Calculated properties

[PBEsol+D3(BJ)] Mg4ZnSSe4 (P1): median energy of optical excitations = 5.835 eV